Computed values

With r²SCAN+D4, we obtain for NH4SF3 (space group P1) (window: 500 900) a wavenumber of the most intense infrared band in the 500–900 cm⁻¹ region of 578 cm^-1, an IR intensity of the strongest mode between 500 and 900 cm⁻¹ of 415 km/mol per formula unit, a summed intensity of all IR-active modes within 500–900 cm⁻¹ per unit volume of 6.31 km/mol per Å³ and a highest zone-centre vibrational wavenumber excluding the longitudinal-optical (LO) shift of 3437 cm^-1.